Simulation summary

transition-state theory on r2SCAN on r2SCAN+rVV10 geometries predicts that one Ne atom in hydrogenated a-C containing 36 atom % H (C96H54 supercell) (remark: not checked against measurements; the glass is a bond-switching model; uncertain by an order of magnitude or more; a real film may be far more permeable) has a lg P at 25 °C (permeability P in mol/(m·s·Pa), dilute permeant, median over 5 cells) of -28.9, a lg P at 200 °C (permeability P in mol/(m·s·Pa), dilute permeant, median over 5 cells) of -23.2 and a lg P at 400 °C (permeability P in mol/(m·s·Pa), dilute permeant, median over 5 cells) of -20.3.
r2SCAN+rVV10 gives the reaction HfCl4 → HfCl3* + Cl* at a full inhibitor layer of butyl(dimethylamino)dimethylsilane (bound by SiMe2(nBu)(NMe2) → SiC8H20N* + ½ H2; 1.3 per nm²) on bare Cu(111) (1.48 nm² cell) a reacting Hf-Cl distance at the transition state of 3.61 Å, a reacting Hf-Cu distance at the transition state of 3.74 Å and a reacting Cl-Cu distance at the transition state of 2.32 Å.